Formula  Space group  measured  Theory  Remark  Formation energy [eV per atom]
Hf2Zr2Pt3Au  P1  -  PBEsol  -  -0.8
CsGdTe2  P63/mmc  -  HSE06  doubtful: it includes the strain energy of another functional's geometry  -1.6
FePt6In  P4/mmm, tetragonal  -  PET-OMat-S (machine-learned potential)  -  -0.3
NpNi2Sn2  I4/mmm  -  r2SCAN  -  -0.3
InAl5As3Bi3  P3m1, trigonal  -  LDA  -  -0.1
ε-Cu3Sn  Pmmn, orthorhombic  formation enthalpy -32.8 kJ/mol (orthorhombic Cu3Ti type)  MS-PBEl  doubtful: it includes the strain energy of another functional's geometry  0.0
Ag2AlGaTe4  Pc  -  PBEsol  -  -0.3
Pb2Si3O8  C2/m, monoclinic  -  LDA  doubtful: it includes the strain energy of another functional's geometry  -2.6
Pb2GeHgTe4  Cmmm, orthorhombic  -  PET-MAD-S 1.6 (machine-learned potential)  -  -0.2
TiNb2CrN4  R3m  -  HSE06  doubtful  -1.1
Li4Cu3  I4/mmm, tetragonal  -  PBEsol  -  0.0
Cu5In4  I4/mmm, tetragonal  -  r2SCAN  -  0.1